Computed values

formula & system & theory & remark & result \\
\hline
film of Au(111) on V-terminated V2AlC(0001) & - & r2SCAN+rVV10 & - & spacing 2.19 Å \\
CaSi in contact with Si(001), with interfacial In & - & r²SCAN & - & interface energy 0.49 J/m² \\
orthorhombic YCuS2(001) with a hexagonal Zn(0001) overlayer & - & r2SCAN+rVV10 & this method failed a lab check: work of separation & work of separation 0.48 J/m² \\
SrZrO3/Pb0.5Ba0.5TiO3, coherently strained to (001)-oriented YInO3 & - & a dielectric-dependent hybrid + SOC & - & hole barrier from the first layer into the second -1.337 eV; calculated first layer's gap 5.872 eV; calculated second layer's gap 2.610 eV \\
Ni3Tc/amorphous HfSiO4 & - & r²SCAN & a learned potential made the glass; this method failed a lab check: effective work function on HfO₂ & effective work function 4.681 eV \\
PtTeSe on ZrSe2 & - & r2SCAN+rVV10 & - & binding energy 14.64 meV/Å²; spacing 3.347 Å; interface dipole -0.028 eV \\
tetragonal Ba2TiSi2O8(100) with a face-centered cubic Pt(111) overlayer & - & r2SCAN+rVV10 & - & shortest distance across 2.04 Å; interface dipole 1.94 eV \\
cubic BaO(100) with a hexagonal WC(10-10) overlayer & - & r2SCAN+rVV10 & this method failed a lab check: work of separation & work of separation 0.71 J/m² \\
SrZrO3/Sr0.5Ca0.5HfO3 on LaSc0.75In0.25O3(001) & - & a dielectric-dependent hybrid + SOC & - & hole barrier from the first layer into the second -0.059 eV; calculated first layer's gap 5.913 eV; calculated second layer's gap 6.487 eV \\
In_Si at the abrupt SiO2/Si(001) interface & areal density 0.42 × 10¹⁴ cm⁻² & r²SCAN & an idealized interface; this method failed its lab check & segregation energy (from the interior of Si) -0.20 eV \\
cubic Xe(110) with an orthorhombic perovskite LaCrO3(001) overlayer & - & r2SCAN+rVV10 & - & work of separation 0.21 J/m²; shortest distance across 3.50 Å; interface dipole 0.55 eV \\
GdB6 in contact with 4H-SiC(000-1) & - & r2SCAN with HSE06 band edges & this method failed its lab check; 4f levels left out & electron barrier 2.85 eV; hole barrier 0.29 eV \\